First-principles data

- LiBaP [P63/mmc], (11-20) surface, 11.2 Å film: GGA-PBEsol calculated E_gap 0.66 eV